DFT results

[DFT-r2SCAN] SrMn2Bi2 (space group P-3m1), on the lattice of CaMn2Bi2: magnetic moment per atom = 1.97 μ_B/atom
[DFT-PBEsol] SnV3CGe3 (space group #156), lattice fixed to that of SnSi3CGe3 (remark: without LO-TO splitting): ω_max(Γ) = 692 cm-1
[DFT-HSE06] BeAg2IBr3 (space group Cm) (remark: doubtful: it includes the strain energy of another functional's geometry): BeAg2I4–BeAg2Br4 mixing energy (I-42m endmembers as reference) = -0.788 meV per atom
[SevenNet-0 (machine-learned potential)] potassium hexafluoroosmate(V) (KOsF6) (space group #148): enthalpy of formation = -2.11 eV/atom
[DFT-PBEsol] Ag5AlF8 (space group #12): enthalpy of formation = -1.61 eV/atom
[r²SCAN+SOC] YTa3Al8 (space group #160): average volume per atom = 16.6 Å3/atom
[DFT-PBEsol] ordered Mg0.2Cd0.8Se (space group #160), ε_biax = -2.4% in the (0001) plane: elastic strain energy = 8.623 meV per atom, mean in-plane stress σ_∥ (positive = tensile) = -2.092 GPa
[DFT-HSE06] RbAgI2O6 (space group #6): average volume per atom = 19.2 Å3/atom